Calculated properties

At the HSE06+D3 level, a sheet of Te2O3F2 [No. 2] (1 monolayer) shows an electron affinity of 3.3 eV.